Task: estimate the HSE result for Y on Hf's site next to interstitial H in HfO2 in Pca21 (in its lowest form at each charge) (remark: not checked against measurements).
Answer: ΔV_rel (q = -2, EF = EV) 9.6 Å³, Ω_rel for q = -2 with EF at the conduction-band minimum 6.8 Å³, strain derivative of the defect formation energy, dE_f/dε, for biaxial tension in the (001) plane, q = -2, EF at the VBM -99 meV/% and strain derivative of the defect formation energy under uniaxial tension along [100], charge state -2, Fermi level at the VBM 16 meV/%

Task: estimate the HSE result for a defect pair of the Se vacancy and the Zn vacancy in ZnSe (in its lowest form at each charge) (remark: not checked against measurements).
Answer: ΔV_rel (q = +1, EF = EV) 8.4 Å³, Ω_rel for q = +1 with EF at the conduction-band minimum 20.0 Å³, lowest (most negative or least positive) strain derivative of the formation energy among defect orientations, (001) biaxial tension, charge state +1, Fermi level at the valence band maximum -51 meV/%, (dE_f/dε_∥)_max over orientations, (001) biaxial strain, tension positive, q = +1, EF = E_VBM -16 meV/%, dE_f/dε for uniaxial stress ∥ [110] (ε > 0 in tension, q = +1, EF = E_VBM, min. over orientations) -38 meV/% and max ∂E_form/∂ε for [110] uniaxial stress, tension positive, maximum taken over orientations, charge state q = +1, εF = VBM -1 meV/%

Q: What does HSE give for a defect pair of Si-site B and Si-site Mg in β-Si3N4 (in its lowest form at each charge) (remark: not checked against measurements)?
A: The ΔV_rel (q = -2, EF = EV) is 3.1 Å³ and the Ω_rel for q = -2 with EF at the conduction-band minimum is -1.4 Å³.

Task: estimate the DD-r2SCAN result for Al on Si's site next to Al on Si's site in α-quartz SiO2 in P3221 (in its lowest form at each charge) (remark: not checked against measurements).
Answer: ΔV_rel (q = +1, EF = EV) 16.1 Å³ and Ω_rel for q = +1 with EF at the conduction-band minimum 36.8 Å³

Q: What does DD-r2SCAN give for a defect pair of O-site N and Zr-site Ti in monoclinic ZrO2 (in its lowest form at each charge) (remark: not checked against measurements)?
A: The ΔV_rel (q = +3, EF = EV) is -1.9 Å³, the Ω_rel for q = +3 with EF at the conduction-band minimum is -1.0 Å³, the strain derivative of the defect formation energy, dE_f/dε, for biaxial tension in the (001) plane, q = +3, EF at the VBM is 82 meV/% and the strain derivative of the defect formation energy under uniaxial tension along [100], charge state +3, Fermi level at the VBM is 56 meV/%.

Q: What does r²SCAN give for an O interstitial defect in Nb4N3 in I4/mmm, tetragonal (most stable site, O takes a site of N and pushes that atom out, O next to 6 Nb, host N displaced off the lattice sites) (remark: rough, from a coarse k-mesh)?
A: The Ω_rel is 4.0 Å³.

Task: estimate the GGA-PBEsol result for a Pt interstitial defect in 3C-SiC (in the lowest form on its migration path) (remark: a rival form or path lies close; not checked against measurements).
Answer: ΔV_rel (q = +2, EF = EV) 23.1 Å³ and Ω_rel for q = +2 with EF at the conduction-band minimum 21.9 Å³

Task: estimate the HSE result for a defect pair of Al-site Si and Al-site Y in AlN (in its lowest form at each charge) (remark: not checked against measurements).
Answer: ΔV_rel (q = -1, EF = EV) 13.8 Å³, Ω_rel for q = -1 with EF at the conduction-band minimum 6.8 Å³, strain derivative of the defect formation energy, dE_f/dε, for biaxial tension in the (001) plane, q = -1, EF at the VBM -378 meV/%, dE_f/dε for uniaxial stress ∥ [100] (ε > 0 in tension, q = -1, EF = E_VBM, min. over orientations) -170 meV/% and max ∂E_form/∂ε for [100] uniaxial stress, tension positive, maximum taken over orientations, charge state q = -1, εF = VBM -83 meV/%

Q: What does HSE give for a defect pair of substitutional In and substitutional N in Ge (in its lowest form at each charge)?
A: The ΔV_rel (q = -1, EF = EV) is -12.1 Å³, the Ω_rel for q = -1 with EF at the conduction-band minimum is -20.3 Å³, the strain derivative of the defect formation energy, dE_f/dε, for biaxial tension in the (001) plane, q = -1, EF at the VBM is 71 meV/%, the dE_f/dε for uniaxial stress ∥ [110] (ε > 0 in tension, q = -1, EF = E_VBM, min. over orientations) is 29 meV/% and the max ∂E_form/∂ε for [110] uniaxial stress, tension positive, maximum taken over orientations, charge state q = -1, εF = VBM is 41 meV/%.

Q: What does DD-r2SCAN give for a defect pair of Sn-site Ga and Sn-site Nb in rutile SnO2 in P4_2/mnm, tetragonal (in its lowest form at each charge) (remark: not checked against measurements)?
A: The ΔV_rel (q = +1, EF = EV) is -4.8 Å³ and the Ω_rel for q = +1 with EF at the conduction-band minimum is 3.8 Å³.

Task: estimate the HSE result for Zn-site Pb in ZnO (in its lowest form at each charge) (remark: not checked against measurements).
Answer: relaxation volume in charge state 0 13.9 Å³, formation energy sensitivity to equibiaxial tensile strain in the (001) plane for the defect with charge 0, ∂E_form/∂ε -121 meV/% and formation energy change per unit tensile strain under [100] uniaxial stress, defect charge 0 -34 meV/%

Task: estimate the DD-r2SCAN result for C on As's site next to a vacancy of B in cubic BAs in F-43m (in its lowest form at each charge) (remark: the spin is unsure; not checked against measurements).
Answer: ΔV_rel (q = -1, EF = EV) -12.1 Å³, Ω_rel for q = -1 with EF at the conduction-band minimum -11.0 Å³, strain derivative of the defect formation energy, dE_f/dε, for biaxial tension in the (001) plane, q = -1, EF at the VBM 168 meV/%, dE_f/dε for uniaxial stress ∥ [110] (ε > 0 in tension, q = -1, EF = E_VBM, min. over orientations) 28 meV/% and max ∂E_form/∂ε for [110] uniaxial stress, tension positive, maximum taken over orientations, charge state q = -1, εF = VBM 137 meV/%

Task: estimate the r²SCAN result for Al migration by the vacancy mechanism in Al in Fm-3m (self-diffusion).
Answer: ΔV_rel (ground state) -4.0 Å³ and transition-state relaxation volume -0.3 Å³

Q: What does r²SCAN give for a defect pair of As-site N and Ga-site Sn in GaAs (in its lowest form at each charge)?
A: The relaxation volume in charge state 0 is -13.2 Å³, the formation energy sensitivity to equibiaxial tensile strain in the (001) plane for the defect with charge 0, ∂E_form/∂ε is 68 meV/%, the minimum ∂E_form/∂ε over orientations, uniaxial tension along [110] with lateral relaxation, charge state 0 is 10 meV/% and the strain derivative of the defect formation energy for uniaxial stress along [110] (tensile strain positive), charge state 0, maximum over defect orientations is 58 meV/%.

Q: What does DD-r2SCAN give for a defect pair of substitutional Au and a Na interstitial defect in Si (in its lowest form at each charge)?
A: The ΔV_rel (q = -1, EF = EV) is 17.1 Å³, the Ω_rel for q = -1 with EF at the conduction-band minimum is 19.9 Å³, the lowest (most negative or least positive) strain derivative of the formation energy among defect orientations, (001) biaxial tension, charge state -1, Fermi level at the valence band maximum is -136 meV/%, the (dE_f/dε_∥)_max over orientations, (001) biaxial strain, tension positive, q = -1, EF = E_VBM is -130 meV/%, the dE_f/dε for uniaxial stress ∥ [110] (ε > 0 in tension, q = -1, EF = E_VBM, min. over orientations) is -96 meV/% and the max ∂E_form/∂ε for [110] uniaxial stress, tension positive, maximum taken over orientations, charge state q = -1, εF = VBM is -31 meV/%.

Q: What does r²SCAN give for a Br interstitial defect in TiSi in Pnma, orthorhombic (another low site, Br takes a site of Si and pushes that atom out, Br next to 5 Ti and 2 Si, host Si displaced off the lattice sites, 0.59 Å from the nearest ideal Si site) (remark: rough, from a coarse k-mesh)?
A: The Ω_rel is 28.0 Å³.